Calculated properties

- orthorhombic TiHf2VO8 in No. 21: OFR2 (remark: doubtful: the run may have ended in a false, metastable or unconverged electronic or spin state) electronic DOS in a window of about ±0.4 eV centered on the Fermi energy 0.272 states/eV per atom, spin polarization P close to the Fermi level 97.81 %, maximum spin magnetic moment on a single atom 0.973 μ_B
- orthorhombic Fe3CoPt2Ni2 in No. 47: EAM (force field) volume 11.7 A^3/atom
- orthorhombic Ti3SiC in No. 63: SevenNet-l3i5 (machine-learned potential) bulk modulus B0 162 GPa
- orthorhombic RuCu4Ni in No. 38: SevenNet-l3i5 (machine-learned potential) volume 12.2 A^3/atom
- tetragonal LaMnIn5 in No. 123, (100) biaxial strain, ε = -1%: PBEsol+DMFT calculated band gap 0.00 eV
- tetragonal V4FeSe4 in No. 87: DFT (r2SCAN) (remark: doubtful) electronic DOS in a window of about ±0.2 eV centered on the Fermi energy 0.616 states/eV per atom, spin polarization P close to the Fermi level 17.97 %, maximum spin magnetic moment on a single atom 2.498 μ_B
- tetragonal SrNbNO2 in No. 123: vdW-DF3-opt2 energy relative to the Ima2 phase 76.59 meV per atom
- monoclinic Ba4PtSeI2 in No. 10, in the Ba4PtSI2 lattice: hybrid DFT (HSE06) calculated band gap 0.00 eV
- Fe4Ir in I4/m: WC electronic DOS in a window of about ±0.2 eV centered on the Fermi energy 0.967 states/eV per atom, spin polarization P close to the Fermi level 2.64 %, maximum spin magnetic moment on a single atom 2.419 μ_B
- Rh2Pd2SbAs in P4mm, -1% uniaxial strain along [110]: DFT (r2SCAN) ⟨ε⊥⟩ 0.288 %
- Ag3AuCd2O8 in P-1: GW (G₀W₀@HSE06) calculated direct band gap 2.634 eV
- tetragonal ordered Mg0.25Cd0.25Hg0.5Te in No. 99: BEEF-vdW electronic DOS in a window of about ±0.2 eV centered on the Fermi energy 0.571 states/eV per atom
- tetragonal CrNb4 in No. 87: DFT (LDA) electronic DOS in a window of about ±0.2 eV centered on the Fermi energy 1.259 states/eV per atom
- cubic Cr4RhPt in No. 216: PET-OMat-S (machine-learned potential) lowest zone-center optical phonon frequency (negative if imaginary) 134.0 cm^-1
- triclinic C6H12N2S4 in No. 2, at p = 2 GPa: TASK (remark: doubtful) hole effective mass (harmonic mean over directions) 1.921 m_e
- La2YIn3Se6 in C2/m: optB88-vdW electron effective mass m* 0.75 m_e